Computed values

AlCuNi (P3m1, #156) by MACE-MPA-0 (machine-learned potential) => bulk elastic modulus 131 GPa
zincblende SiGe, (001) biaxial strain, ε = -1% by PBEsol => bulk elastic modulus 86 GPa